Simulation summary

When a Zn atom (bonded to 4 O and 1 H; to 5 O without the defect; 1.74 Å from the defect) at an O vacancy holding one H (charge -1; as H on metal; the missing O was bonded to 1 In, 1 Ga and 2 Zn; nearest metals Zn at 1.7 Å, Ga at 2.0 Å, Zn at 2.3 Å, In at 2.5 Å and Zn at 3.2 Å) in InGaZnO4 in a low-density amorphous state at 4.75 g/cm³ is calculated with HSE06 on r²SCAN geometries (remark: such values missed their lab check; a learned potential made the glass; it may ionize in a larger cell; metals trap two of the electrons, and in HSE06 such forms are almost never as stable as charge +1), the quadrupole coupling C_Q of ⁶⁷Zn is 13.7 MHz.
When an isolated pair of neutral Mn and Rh atoms (lowest electronic state found, head-on collision, by centre-of-mass energy) is calculated with scalar-relativistic LDA (remark: not checked against measurements), the distance of closest approach (at 1000 eV) is 0.598 Å and the distance of closest approach (at 3000 eV) is 0.4193 Å.